{"compound": "CuAgGaAlO4", "space_group": "I-4, no. 82", "method": "r2SCAN meta-GGA", "ρ [g/cc]": 5.662, "nearest-neighbor distance averaged over all atoms [Å]": 1.896, "unit cell dimension a [Å]": 4.849, "lattice constant c [Å]": 8.286, "average distance between Ag and its 4 nearest neighbours [Å]": 2.331, "average distance between Cu and its 4 nearest neighbours [Å]": 2.160}